Ga3MoO6 [P21/m] / r2SCAN+U / elastic shear modulus: 65 GPa / E: 174 GPa
CaPbO3 [Pnma] / DFT-r2SCAN / computed band gap Eg: 1.21 eV
MoMnRh6 [P-6m2], (10-11) surface / r2SCAN+rVV10 / surface energy γ: 3.03 J/m2
(100) AgCu2AsS4 surface [I-4] / r2SCAN+rVV10 / surface energy γ: 0.55 J/m2
Cu3MoO3 [C2/m] / DFT-r2SCAN / total magnetic moment per atom: 0.00 μB per atom
Na2SrTi3Se6 [C2/m] / revTPSS (remark: the magnetic order is undecided) / largest local moment: 0.99 μB / μ_0M_s: 0.04 T / magnitude of the spin polarisation of the Fermi-level density of states: 6 % / ferromagnetic stabilization energy relative to the lowest competing magnetic order: -9 meV per magnetic atom
VOSe [C2/m] / r2SCAN+rVV10 / atomic volume: 15.7 Å³/atom
Li2Zn6MnFeO8(CO3)2 [P1] / r2SCAN+U / bulk elastic modulus: 106 GPa